* tetragonal Cu4MnSe4 (copper manganese selenide) (I-42m, tetragonal), (001)-oriented surface, t_film = 16.7 Å: r²SCAN surface energy per unit area 0.65 J/m2
* orthorhombic Zr5Al2Sb (zirconium aluminum antimonide) (Fmmm, orthorhombic), Pb_Sb defect, 1-in-4 replacement: HSE06 (remark: doubtful: it includes the strain energy of another functional's geometry) substitution energy E_sub 1.49 eV
* monoclinic Pb3S2Te (C2/c, monoclinic), (010)-oriented surface, t_film = 13.0 Å: LAK conduction band minimum below the vacuum level 3.52 eV
* Ti2Sn3S6Se4 (P3m1), neutral S vacancy (site 2 of 6), 45-atom cell, from the pure elements: r2SCAN+D3(BJ) formation energy E_f 2.24 eV
* Ni3Ag3Sn2 (Pmm2), neutral Sn vacancy (site 2 of 2), 32-atom cell, from the pure elements: r²SCAN formation energy E_f 1.54 eV
* CaPtGa2 (Cmcm), (010) surface, 5.0 Å film: WC (remark: doubtful: it includes the strain energy of another functional's geometry) surface energy per unit area 1.10 J/m2
* monoclinic ordered PtS0.5SeTe0.5 (P21, monoclinic), 2D sheet, 2-layer: HSE12+SOC computed minimum direct band gap 2.213 eV
* monoclinic LaY3Lu2N6 (lanthanum yttrium lutetium nitride) (C2, monoclinic): WC (remark: doubtful: it includes the strain energy of another functional's geometry) alloy formation enthalpy from the C2/m parent compounds LaY5N6 and LaLu5N6 5.627 meV atom⁻¹
* Lu5Sn3O (Fmmm), neutral Lu vacancy (site 1 of 3), 36-atom cell: r2SCAN+rVV10 DOS within ~0.4 eV of EF 0.428 states/eV per atom
* tetragonal intermetallic MgSc5Pt4 (P4/mmm, tetragonal), neutral v_Mg defect, relative to the pure elements, supercell of 40 atoms: vdW-DF2 (remark: doubtful: it includes the strain energy of another functional's geometry) formation energy E_f 0.75 eV
* CoPt9Cu2 (P4/mmm), neutral Pt vacancy (site 4 of 4), 48-atom cell: PBEsol DOS within ~0.4 eV of EF 1.042 states/eV per atom, spin polarisation of the electronic states near the Fermi level -20.16 %, total spin moment ms of the cell 10.82 μB, highest spin moment of any atom 2.009 μB
* monoclinic ordered W0.2Mo0.8Se2 (Cm, monoclinic): rVV10 computed bandgap energy 0.82 eV; vs measured: W0.2Mo0.8Se2 (alloy, P63/mmc): smallest direct gap 1.55 eV (single crystal, 300 K, A exciton transition energy, exciton binding not added, piezoreflectance)